Computed values

The etch step (*Si)3Si(OH) + H2O(g) + H2O(g) → (*Si)2Si(OH)2 + *SiH + H2O(g) (H2O breaking the Si-Si back bond, with a second H2O as the proton's relay) on Si(111):OH (one OH bound to each first-layer Si) (1.15 nm² cell) was studied in RPBE//r2SCAN+rVV10 (remark: not checked against measurements), where its co-adsorption energy of both molecules before reaction (negative if bound) equals -0.78 eV, its reaction energy (from the separated reactants to the separated products) equals 0.48 eV, its reaction energy (from the separated reactants to the separated products, at the best site found) equals 0.33 eV and its reaction energy (from the separated reactants to the adsorbed products, before desorption) equals 0.13 eV.
The etch step (*O)3Si(OH) + HF(g) + H2O(g) → (*O)2SiF(OH) + *OH + H2O(g) (HF breaking the Si-O back bond, with H2O as the proton's relay) on OH-terminated a-SiO2, 4.1 OH/nm² (at a site where one Si atom starts bonded to O at 1.60, O at 1.63, O at 1.64, O at 1.64 Å, 1.45 nm² cell) was studied in ωB97M-V//r2SCAN+rVV10 with a CCSD(T) cluster correction (remark: not checked against measurements; one patch of a glass that a learned potential made; one site of one small amorphous model; the surface is metastable, as it has a lower form), where its co-adsorption energy of both molecules before reaction (negative if bound) equals -1.17 eV, its reaction energy (from the separated reactants to the separated products) equals 0.09 eV and its reaction energy (from the separated reactants to the adsorbed products, before desorption) equals -0.60 eV.